Simulation summary

With r2SCAN+rVV10, we obtain for the reaction HfCp(NMe2)3 → C11H22HfN3* + H* (by C-H scission; HfCp(NMe2)3 = (cyclopentadienyl)tris(dimethylamido)hafnium) at a full inhibitor layer of 1,3-dimethylimidazol-2-ylidene (bound by IMe → C5H7N2* + ½ H2; 3.8 per nm²), less one molecule per cell, on bare Ru(0001) (1.57 nm² cell) a length of the reacting C–H bond in the transition-state structure of 1.88 angstrom, a length of the reacting H–Ru bond in the transition-state structure of 1.79 angstrom and a length of the reacting C–Ru bond in the transition-state structure of 3.40 angstrom.